Calculated properties

At the PET-OMat-S (machine-learned potential) level, La2Pd4Pt2Si [C2/m] shows an E$_f$ of -0.91 eV per atom.

According to r2SCAN+D3(BJ), C3H3BrN2O3 [P21/m] has an E$_f$ of -0.12 eV per atom.

According to r2SCAN, CrRu$_5$ [Cmmm] (remark: doubtful: it includes the strain energy of another functional's geometry) has an E$_f$ of 0.18 eV per atom.

At the SevenNet-0 (machine-learned potential) level, Co$_2$NiSn [P4/mmm] shows an E$_f$ of -0.02 eV per atom.

At the r2SCAN level, Ba2Sr2LiZn [Amm2] shows an E$_f$ of -0.05 eV per atom.

At the revTPSS level, MgCd$_2$Zn$_2$O$_5$ [P1] (remark: doubtful: it includes the strain energy of another functional's geometry) shows an E$_f$ of -1.43 eV per atom.

According to optB88-vdW, Ca$_3$Y [Cmmm] (remark: doubtful: it includes the strain energy of another functional's geometry) has an E$_f$ of 0.09 eV per atom.

According to MACE-MPA-0 (machine-learned potential), VTi$_5$ZrN$_7$ [R3m] has an E$_f$ of -1.64 eV per atom.

At the RPA@r2SCAN level, Y$_2$AuZn [Fm$\bar{3}$m] (remark: doubtful: it includes the strain energy of another functional's geometry) shows an E$_f$ of -0.59 eV per atom.

According to BLYP, CaCu$_6$Ga$_2$ [P4/mmm] (remark: doubtful: it includes the strain energy of another functional's geometry) has an E$_f$ of -0.12 eV per atom.

At the LDA level, Sr$_2$Ca$_2$Ga$_3$GeN$_4$ [Pm] (remark: doubtful: it includes the strain energy of another functional's geometry) shows an E$_f$ of -1.06 eV per atom.

According to LDA, CaOsPtSi$_2$ [I$\bar{4}$m2] has an E$_f$ of -0.80 eV per atom.